First-principles data

[r²SCAN] hexagonal ScHf2Ti3 [P-62m]: 400–700 nm absorption cross section per volume of a sphere in water in the small-particle limit = 12 μm²/μm³, 700–1350 nm absorption cross section per volume of a sphere in water in the small-particle limit = 4.4 μm²/μm³
[r²SCAN] tetragonal MgIn4Sn5 [P4/mmm]: 400–700 nm absorption cross section per volume of a sphere in water in the small-particle limit = 4.7 μm²/μm³, 700–1350 nm absorption cross section per volume of a sphere in water in the small-particle limit = 1.4 μm²/μm³
[r²SCAN] monoclinic NaAuP [C2/m]: 400–700 nm absorption cross section per volume of a sphere in water in the small-particle limit = 14 μm²/μm³, 700–1350 nm absorption cross section per volume of a sphere in water in the small-particle limit = 3.5 μm²/μm³
[r²SCAN] GdPt [Pnma]: 400–700 nm absorption cross section per volume of a sphere in water in the small-particle limit = 14 μm²/μm³, 700–1350 nm absorption cross section per volume of a sphere in water in the small-particle limit = 7.6 μm²/μm³
[r²SCAN] orthorhombic CaNi6Sn6 [Immm]: 400–700 nm absorption cross section per volume of a sphere in water in the small-particle limit = 13 μm²/μm³, 700–1350 nm absorption cross section per volume of a sphere in water in the small-particle limit = 6.0 μm²/μm³
[r²SCAN] tetragonal Mg2Pt4CuSi3 [P-4m2]: 400–700 nm absorption cross section per volume of a sphere in water in the small-particle limit = 21 μm²/μm³, 700–1350 nm absorption cross section per volume of a sphere in water in the small-particle limit = 4.4 μm²/μm³
[r²SCAN+rVV10] rhombohedral Y8AgGe3Te4 [R-3m]: 400–700 nm absorption cross section per volume of a sphere in water in the small-particle limit = 15 μm²/μm³, 700–1350 nm absorption cross section per volume of a sphere in water in the small-particle limit = 7.5 μm²/μm³
[r²SCAN+rVV10] cubic PdBi2 [Fm-3m]: 400–700 nm absorption cross section per volume of a sphere in water in the small-particle limit = 14 μm²/μm³, 700–1350 nm absorption cross section per volume of a sphere in water in the small-particle limit = 4.4 μm²/μm³